{"formula": "Langmuir–Hinshelwood step NH₃* + F* → NH₂* + HF* on the (110) surface of Mo precovered with 7.1 F per nm²", "case": "supercell area of 1.12 nm²", "xc": "harmonic transition-state theory on rev-vdW-DF2", "remark": "this method missed its lab check on clean surfaces' barriers; the layer rearranges into a higher form than its reference, and a lower one may exist", "log10(kf/s⁻¹) at 200 °C, per site at unit coverages": 3.9, "log10(kf/s⁻¹) at 300 °C, per site at unit coverages": 5.5, "log10(kf/s⁻¹) at 400 °C, per site at unit coverages": 6.6}
{"formula": "reaction Ru(dmbd)(CO)* → Ru(CO)* + dmbd* on Ru(0001)", "case": "dmbd: 2,3-dimethylbutadiene", "xc": "harmonic transition-state theory on optB88-vdW//rev-vdW-DF2", "remark": "the same calculation in rev-vdW-DF2 missed its lab check on barriers; no saddle, as the path falls straight to the products", "log10(k1/s⁻¹), forward step, T = 200 °C": 5.5, "log10(k1/s⁻¹), forward step, T = 300 °C": 6.7, "log10(k1/s⁻¹), forward step, T = 400 °C": 7.5, "log10 of the reverse rate constant in s⁻¹ at 300 °C, per site at unit coverages": 8.4}